First-principles data

Compound, Case, Method, Remark, Result
amorphous indium gallium zinc oxide with an atomic ratio of In:Ga:Zn = 2:3:1, "O atom (bonded to 2 In and 2 Ga; to 1 In and 2 Ga without the defect; 3.42 Å from the defect) at an O vacancy (charge 0; the missing O was bonded to 2 Ga and 1 Zn; nearest metals Ga at 0.9 Å, Ga at 2.0 Å, Zn at 2.2 Å, Zn at 2.9 Å and Ga at 3.2 Å)", HSE06 on r²SCAN geometries, "such values missed their lab check; a learned potential made the glass; includes a lasting rearrangement of the glass; the sign means little, as η is near 1", quadrupole coupling C_Q of ¹⁷O -2.43 MHz
amorphous indium gallium zinc oxide with an atomic ratio of In:Ga:Zn = 1:4:1, "O atom (bonded to 1 In and 2 Ga; 3.43 Å from the defect) at interstitial H (charge -1; as a hydroxyl; nearest metals Ga at 2.5 Å, Ga at 2.6 Å, In at 2.8 Å, Ga at 2.8 Å and Ga at 3.6 Å)", DFT-r2SCAN, "such values missed their lab check; a learned potential made the glass; metals trap two of the electrons, and in HSE06 such forms are almost never as stable as charge +1", quadrupole coupling C_Q of ¹⁷O 5.38 MHz; field-gradient asymmetry η 0.19
non-crystalline Ga-Zn oxide of metal composition Ga:Zn = 1:1, "O atom (bonded to 2 Ga and 1 Zn; 2.99 Å from the defect) at interstitial H (charge +1; as a hydroxyl; nearest metals Zn at 2.4 Å, Zn at 2.4 Å, Zn at 2.4 Å, Zn at 2.7 Å and Ga at 2.7 Å)", LAK on r²SCAN geometries, such values missed their lab check; a learned potential made the glass, quadrupole coupling C_Q of ¹⁷O 3.07 MHz
amorphous indium gallium zinc oxide with an atomic ratio of In:Ga:Zn = 1:3:6, "O atom (bonded to 1 In, 1 Ga and 1 Zn; 2.94 Å from the defect) at interstitial H (charge -1; as H on metal; nearest metals Zn at 1.7 Å, Zn at 1.7 Å, Zn at 3.1 Å, Zn at 3.1 Å and Zn at 3.3 Å)", LAK on r²SCAN geometries, such values missed their lab check; a learned potential made the glass; usually not the lowest form at this charge, quadrupole coupling C_Q of ¹⁷O 3.28 MHz
non-crystalline In-Zn oxide of metal composition In:Zn = 5:1, "O atom (bonded to 4 In; 2.88 Å from the defect) at an O vacancy holding two H (charge 0; as two H on metals; the missing O was bonded to 2 In and 1 Zn; nearest metals Zn at 1.9 Å, In at 2.2 Å, In at 2.4 Å, Zn at 3.2 Å and In at 3.4 Å)", LAK on r²SCAN geometries, such values missed their lab check; a learned potential made the glass; the structure isn't a minimum in HSE06, quadrupole coupling C_Q of ¹⁷O -1.76 MHz
non-crystalline In-Ga oxide of metal composition In:Ga = 1:2, "O atom (bonded to 3 Ga; 2.88 Å from the defect) at an O vacancy holding one H (charge -1; as H on metal; the missing O was bonded to 3 Ga; nearest metals Ga at 1.9 Å, Ga at 2.1 Å, Ga at 2.4 Å, Ga at 2.7 Å and Ga at 3.4 Å)", HSE06 on r²SCAN geometries, "such values missed their lab check; a learned potential made the glass; it may ionize in a larger cell; metals trap two of the electrons, and in HSE06 such forms are almost never as stable as charge +1", quadrupole coupling C_Q of ¹⁷O 5.76 MHz
non-crystalline Ga₂O₃, "O atom (bonded to 3 Ga at 1.84 to 1.92 Å), defect-free, melt-quenched sample 6", LAK on r²SCAN geometries, such values missed their lab check; a learned potential made the glass, quadrupole coupling C_Q of ¹⁷O 5.04 MHz
non-crystalline Ga-Zn oxide of metal composition Ga:Zn = 5:1, "O atom (of a hydroxyl; neighbours Ga at 1.90 Å (which has 4 O), Ga at 1.90 Å (4 O); H at 0.969 Å; 0.97 Å from the defect) at interstitial H (charge +1; as a hydroxyl; nearest metals Ga at 2.5 Å, Ga at 2.5 Å, Ga at 2.8 Å, Zn at 3.1 Å and Zn at 3.3 Å)", HSE06 on r²SCAN geometries, such values missed their lab check; a learned potential made the glass, quadrupole coupling C_Q of ¹⁷O 7.73 MHz; field-gradient asymmetry η 0.66